r²SCAN+rVV10 predicts that the reaction O-H* + Ru(tmm)(CO)3 → O-Ru(CO)3(tmm·H)* (Ru(tmm)(CO)3 = tricarbonyl(trimethylenemethane)ruthenium) at a full inhibitor layer of trimethoxy(propyl)silane (bound by Si(nPr)(OMe)3 + H* → SiC5H13O2* + CH4O; 2.8 per nm²), less one molecule per cell, on amorphous SiO2 with 4.1 OH/nm² (surface cell area 1.45 nm²) (remark: an unconfirmed saddle; one patch of a glass that a learned potential made; the slab has a lower form) has a Bader charge of the reacting O atom at the transition state of -1.42 e, a Bader charge of the reacting H atom at the transition state of 0.50 e, a Bader charge of the reacting Ru atom at the transition state of 1.02 e and a Bader charge of the reacting C atom at the transition state of -0.18 e.
r²SCAN+rVV10 predicts that the reaction Zr(NMe2)4 → Zr(NMe2)3* + NMe2* (Zr(NMe2)4 = tetrakis(dimethylamido)zirconium) on amorphous Al2O3 with 7.2 OH/nm² (surface cell area 1.11 nm²) (remark: crowded by its periodic images; one patch of a glass that a learned potential made; other bonds change too; the saddle may be that of another motion; the slab has a lower form) has a Bader charge of the reacting O atom at the transition state of -1.50 e, a Bader charge of the reacting Al atom at the transition state of 2.58 e, a Bader charge of the reacting Zr atom at the transition state of 2.38 e and a Bader charge of the reacting N atom at the transition state of -1.39 e.
r²SCAN+rVV10 predicts that the reaction Ru(tmm)(CO)3 → Ru(tmm)(CO)2* + CO (Ru(tmm)(CO)3 = tricarbonyl(trimethylenemethane)ruthenium) at a full inhibitor layer of ethanol (bound by EtOH + OH* → C2H5O* + H2O; 5.6 per nm²), less one molecule per cell, on model native oxide of Cu: Cu2O(100), bridging OH coverage 5.6 per nm² (surface cell area 1.43 nm²) has a Bader charge of the reacting O atom at the transition state of -1.18 e, a Bader charge of the reacting Ru atom at the transition state of 0.81 e and a Bader charge of the reacting C atom at the transition state of 0.74 e.
r²SCAN+rVV10 predicts that the reaction OH* + MeSH → SMe* + H2O (MeSH = methanethiol) on amorphous HfO2 with 6.7 OH/nm² (surface cell area 1.19 nm²) (remark: an unconfirmed saddle; one patch of a glass that a learned potential made; the saddle may be that of another motion) has a Bader charge of the reacting O atom at the transition state of -1.23 e, a Bader charge of the reacting S atom at the transition state of -0.56 e and a Bader charge of the reacting H atom at the transition state of 0.53 e.
r²SCAN+rVV10 predicts that the reaction O-H* + Hf(NMe2)4 → O-Hf(NMe2)3* + HNMe2 (Hf(NMe2)4 = tetrakis(dimethylamido)hafnium) at a full inhibitor layer of butylphosphonic acid (bound by BuPO3H2 + OH* → PC4H10O3* + H2O; 3.4 per nm²), less one molecule per cell, on amorphous TiO2 with 4.1 OH/nm² (surface cell area 1.46 nm²) (remark: an unconfirmed saddle; one patch of a glass that a learned potential made; the reference layer relaxed to a lower form) has a Bader charge of the reacting O atom at the transition state of -1.18 e, a Bader charge of the reacting H atom at the transition state of 0.58 e, a Bader charge of the reacting Hf atom at the transition state of 2.50 e and a Bader charge of the reacting N atom at the transition state of -1.24 e.